Calculated properties

amorphous-phase InGaZnO$_{4}$, O atom (neighbours Ga at 1.91 Å (which has 5 O), In at 2.10 Å (5 O), In at 2.17 Å (6 O); 2.4 Å from the defect) at an O vacancy holding one H (charge +1; as H on metal; the missing O was bonded to 1 In and 3 Ga; nearest metals Ga at 2.0 Å, Ga at 2.3 Å, Ga at 2.4 Å, In at 2.5 Å and Ga at 3.7 Å)
functional: r²SCAN ΔSCF
remark: not checked against measurements; a learned potential made the glass; without the cell's charged background, about 0.2 eV higher per unit of positive charge
core-level O 1s binding-energy shift (relative to its element's mean in the defect-free film): -0.27 eV

La-doped HfO2/SiO2 on Si(001), O atom (bonded to 3 Hf at 2.09 to 2.16 Å; 5.3 Å into the amorphous HfO2 from the SiO2/HfO2 interface nearest the channel's lower face) in a stack
functional: PBEsol ΔSCF on HSE06 geometries
remark: atoms' shifts narrowly missed their lab check; one small model of the interface; includes this model's interface dipole
core-level O 1s binding-energy shift (relative to the mean line inside the amorphous SiO2 on the channel's upper face): -2.02 eV
initial-state part of the O 1s shift (relative to the mean line inside the amorphous SiO2 on the channel's upper face): -0.65 eV
final-state (screening) part of the O 1s shift (relative to the mean line inside the amorphous SiO2 on the channel's upper face): -1.37 eV

α-quartz SiO$_{2}$ (P3$_{2}$21), Mg-K pair (Mg$_\text{Si}$–K$_\text{i}$), charge -1, atom: O with 1 Si at 1.55 Å, 1 Mg at 1.87 Å and 1 K at 2.82 Å, 1.9 Å from the defect
functional: PBEsol ΔSCF on r²SCAN geometries
remark: such values missed their lab check
core-level O 1s binding-energy shift (relative to the perfect crystal): -3.16 eV

α-Al$_{2}$O$_{3}$, C-Mg pair (C$_\text{Al}$–Mg$_\text{Al}$), charge 0, atom: O with 1 C at 1.28 Å, 1 Mg at 2.04 Å and 1 Al at 2.22 Å, 1.3 Å from the defect
functional: r²SCAN ΔSCF
remark: such values missed their lab check
core-level O 1s binding-energy shift (relative to the perfect crystal): 2.22 eV
initial-state part of the O 1s shift (relative to the perfect crystal): 2.19 eV
final-state (screening) part of the O 1s shift (relative to the perfect crystal): 0.03 eV

structural model 2 of SiO$_{2}$ on (001)-oriented Si, O atom (bonded to 2 Si at 1.64 to 1.66 Å with an angle of 137°; 2.9 Å from the defect's centre; 1.2 Å into the amorphous SiO2 from the interface) at a regular Si-Si bond with added NH (charge 0; 1.4 Å into the Si from the interface) in a stack
functional: r²SCAN ΔSCF on HSE06 geometries
remark: atoms' shifts narrowly missed their lab check; one small model of the interface
core-level O 1s binding-energy shift (relative to the mean line inside the amorphous SiO2 without the defect): -0.35 eV

amorphous HfO2 on amorphous SiO2, O atom (bonded to 3 Hf at 2.05 to 2.29 Å; 2.8 Å from the defect's centre; 1.7 Å into the amorphous HfO2 from the interface) at Ti on Hf's site (charge -3; spin moment 1 μB; at the interface) in a stack
functional: HSE06 ΔSCF
remark: atoms' shifts narrowly missed their lab check; one small model of the interface; the mean of any spin-split line; includes a wider rearrangement of the stack; atoms move off their sites
core-level O 1s binding-energy shift (relative to the same atom without the defect): -2.02 eV

monoclinic HfO2 (P21/c), Ir on Hf's site, charge -1, atom: O with 3 Hf at 2.06 to 2.11 Å, 2.9 Å from the defect
functional: r²SCAN ΔSCF
remark: such values missed their lab check
core-level O 1s binding-energy shift (relative to the same site in the perfect crystal): -0.96 eV
core-level O 1s binding-energy shift (relative to the mean over O's sites in the perfect crystal): -0.71 eV
initial-state part of the O 1s shift (relative to the same site in the perfect crystal): -0.93 eV
final-state (screening) part of the O 1s shift (relative to the same site in the perfect crystal): -0.03 eV

monoclinic ZrO$_{2}$ (P2$_{1}$/c), Ge-O pair (Ge$_\text{Zr}$–O$_\text{i}$), charge -2, on the O site with 3 Zr at 2.05 to 2.16 Å, atom: O with 3 Zr at 2.04 to 2.28 Å and 4 O at 2.42 to 2.61 Å, part of the defect
functional: PBEsol ΔSCF on r²SCAN geometries
remark: such values missed their lab check
core-level O 1s binding-energy shift (relative to the mean over O's sites in the perfect crystal): -1.20 eV

amorphous 2:2:1 indium-gallium-zinc oxide, O atom (neighbours Ga at 1.84 Å (which has 4 O), Zn at 1.94 Å (4 O), Ga at 1.97 Å (5 O)), pristine structure from quench run 2
functional: HSE06 ΔSCF on r²SCAN geometries
remark: not checked against measurements; a learned potential made the glass
core-level O 1s binding-energy shift (relative to its element's mean in the defect-free film): -0.18 eV

H–Si(100)(2×1) with one Si–H bond per dimer atom, O atom (in C13H17HfO; bonded to C and Hf) of the adsorbed product of the step Si-H* + Hf(MeCp)2Me(OMe) → Si-Hf(MeCp)2(OMe)* + CH4, adsorbed at an areal density of 0.85/nm²
functional: PBEsol ΔSCF on r²SCAN+rVV10 geometries
remark: not checked against measurements; the product may have lower forms
core-level O 1s binding-energy shift (relative to O bonded to C and Hf in gaseous Hf(MeCp)2Me(OMe)): -0.29 eV

bare RuAl(110), O atom (bonded to C and Ti, and to Ru of the surface) of intact adsorbed Ti(OMe)4, coverage 1.00 per nm²
functional: RPBE ΔSCF on r²SCAN+rVV10 geometries
remark: not checked against measurements
core-level O 1s binding-energy shift (relative to O bonded to C and Ti in gaseous Ti(OMe)4, after adding the adsorbate-free surface's work function): -1.06 eV

orthorhombic Hf0.5Zr0.5O2 between W(001) electrodes with 6.0 more O per nm², O atom (bonded to 1 W at 1.85 Å and 1 Hf at 1.96 Å with an angle of 126°; 1.5 Å into the orthorhombic Hf0.5Zr0.5O2 from the electrode's outer plane that the polarization points away from) in a stack
functional: r²SCAN ΔSCF
remark: atoms' shifts narrowly missed their lab check; one small model of the interface; the stack has a lower, rebuilt form; the shift's zero is unsure by a few tenths of an eV
core-level O 1s binding-energy shift (relative to the mean line 3 to 5.5 Å from the metal in the orthorhombic Hf0.5Zr0.5O2): -0.60 eV